CuVF8 (C2/m, No. 12) was studied in r2SCAN+U, where its ρ equals 3.15 g/cm3. Within r2SCAN meta-GGA, Na6Li6Mg (P6/mmm, No. 191) is found to have an E_form of 0.09 eV per atom.